First-principles data

## Al2Au2Y (#139)
GAM results
remark: doubtful: it relaxed to a cell whose proportions differ from the given one's by over 8%
density of states within about 0.2 eV of the Fermi energy: 0.463 states/eV per atom

## Ca3N3Si (#148)
HSE06 results
mean atomic volume: 15.4 A^3/atom

## Au2Ge (#225)
PBEsol results
ΔEf: 0.06 eV atom⁻¹

## AuBiO2 (#194)
PBEsol results
bulk modulus B0: 106 GPa

## AsAuZn (#215)
r²SCAN+D4 results
remark: doubtful: it includes the strain energy of another functional's geometry
energy relative to the F-43m ordering: 61.33 meV/atom

## thortveitite-type magnesium diarsenate, -1% uniaxial strain along [010]
HSE06+BSE results
binding energy Eb of the lowest-energy direct exciton: 0.763 eV
lowest dipole-allowed exciton energy: 4.652 eV
strong-absorption onset (α = 10 μm⁻¹): 4.520 eV
reflectivity R(λ = 589 nm): 8.656 %
refractive index at a wavelength of 589 nm: 1.834

## AlCaCuS3 (#63)
PBEsol results
computed bandgap: 1.23 eV

## Ti4MoGeSi2 (Imm2), -1.2% biaxial strain in the (001) plane
LDA results
computed bandgap: 0.00 eV